First-principles data

hybrid DFT (HSE06) predicts that Rb2InGaAs2O (Cm) has a theoretical E_g of 1.68 eV.